Simulation summary

## Hf4ZrCN4 (I4mm), O substituting for N (site 1 of 4), 1 in 20
HSE results
DOS within ~0.4 eV of E_F: 0.226 states/eV per atom

## Zr5Ir3 (P63/mcm), Au substituting for Ir, 16.7% Au
r²SCAN results
a-axis lattice constant: 8.114 Å
cell length c: 5.486 Å
average distance from the dopant site to its 11 nearest neighbors: 2.981 Å
per-atom volume change ΔV/V_0: 1.377 %

## TaMo15 (Pm-3m), Pb substituting for Mo (site 2 of 4), 1 in 30
r²SCAN results
ΔE_sub: 2.11 eV

## La2 Te5 (P21/m), P substituting for Te (PTe) (site 5 of 5), on 1 of 20 sublattice sites
MACE-MPA-0 (machine-learned potential) results
remark: doubtful: it includes the strain energy of another functional's geometry
ΔE_sub: 0.92 eV

## Ba1 Co4 P4 Y1(101) surface (P4/mmm), 14.1 Å thick
r²SCAN results
DOS within ~0.2 eV of E_F: 0.542 states/eV per atom

## ordered LaZn2Ga0.5Al1.5 (P-4m2), neutral La-site vacancy (VLa), calculated in a cell of 30 atoms
BLYP results
DOS within ~0.4 eV of E_F: 0.377 states/eV per atom

## Ti3SiO8 (P2/m), neutral O vacancy (site 2 of 4), 48-atom cell, from the pure elements
r²SCAN results
remark: doubtful
E_form: 5.19 eV

## Co1 Pd1(10-11) surface (R-3m), 9.1 Å thick
HSE12s results
work function: 4.50 eV